LDA predicts that tetragonal TaCu in P4/nmm has a lowest ω_opt(Γ) (< 0 if imaginary) of 90.84 cm-1.
r2SCAN predicts that cubic SrMgAl4 in F-43m has a lowest ω_opt(Γ) (< 0 if imaginary) of 134.3 cm-1.
PET-MAD-S 1.6 (machine-learned potential) gives orthorhombic AgCu4Mg3Zn in Fmm2 a lowest ω_opt(Γ) (< 0 if imaginary) of 67.08 cm-1.
SevenNet-l3i5 (machine-learned potential) gives tetragonal NdScAs in I4/mmm a lowest ω_opt(Γ) (< 0 if imaginary) of 68.99 cm-1.
PET-OMat-S (machine-learned potential) gives tetragonal AgLiWO4 in I-4 a lowest ω_opt(Γ) (< 0 if imaginary) of 49.38 cm-1.
PBEsol predicts that Mg2GeS4 in Fd-3m has a lowest ω_opt(Γ) (< 0 if imaginary) of 98.68 cm-1.
MACE-MPA-0 (machine-learned potential) predicts that Mn3Pt2Fe3 in R-3m (remark: not the ground state) has a lowest ω_opt(Γ) (< 0 if imaginary) of 62.93 cm-1.
PBEsol gives monoclinic Pt2TiTeSe5 in Cm a lowest ω_opt(Γ) (< 0 if imaginary) of 70.13 cm-1.
PET-OMat-S (machine-learned potential) predicts that Fe6AlSi in R-3m has a lowest ω_opt(Γ) (< 0 if imaginary) of 140.5 cm-1.
PET-OMat-S (machine-learned potential) predicts that tetragonal Ni2FeGaN in P4/mmm has a lowest ω_opt(Γ) (< 0 if imaginary) of 48.16 cm-1.
r2SCAN+rVV10 predicts that cubic TiCo4Pt in F-43m (remark: doubtful) has a lowest ω_opt(Γ) (< 0 if imaginary) of 67.15 cm-1.
PET-OMat-S (machine-learned potential) gives SiSn in F-43m (+0.75% biaxial strain in the (111) plane) a lowest ω_opt(Γ) (< 0 if imaginary) of 330.7 cm-1.
PET-OMat-S (machine-learned potential) predicts that monoclinic Cr3W6Ta2 in C2/m has a lowest ω_opt(Γ) (< 0 if imaginary) of 55.06 cm-1.
PBEsol gives rhombohedral La2Co2Si in R-3m a lowest ω_opt(Γ) (< 0 if imaginary) of 21.09 cm-1.
PET-MAD-S 1.6 (machine-learned potential) gives Pb4ZnSeTe4 in Cm a lowest ω_opt(Γ) (< 0 if imaginary) of 24.09 cm-1.
rVV10 predicts that triclinic C8H9NSe in P-1 has a lowest ω_opt(Γ) (< 0 if imaginary) of 47.02 cm-1.